Calculated properties

At the r²SCAN level, HfTaC2 [P4/mmm] shows a DOS at the Fermi level of 0.26 per eV per atom.

According to r²SCAN, Ba2LaF8 [Immm] has a free-carrier plasma frequency of 0.36 eV, a root mean square (RMS) electron velocity on the Fermi surface of 0.49 ×10⁵ m/s, a ρλ of 217 ×10⁻¹⁶ Ω m², a smallest principal plasma frequency of 0.22 eV, a Drude plasma energy (maximum over directions) of 0.52 eV and a resistivity × MFP along the best axis of 116 ×10⁻¹⁶ Ω m².

According to r²SCAN, La2IrCu [P21/m] has a free-carrier plasma frequency of 3.88 eV, a root mean square (RMS) electron velocity on the Fermi surface of 4.37 ×10⁵ m/s, a ρλ of 15.5 ×10⁻¹⁶ Ω m², a smallest principal plasma frequency of 3.31 eV, a Drude plasma energy (maximum over directions) of 4.43 eV and a resistivity × MFP along the best axis of 12.1 ×10⁻¹⁶ Ω m².

At the r2SCAN+rVV10 level, ordered LaSe0.25S0.75 [Pm-3m] shows a computed electronic band gap of 0.0 eV.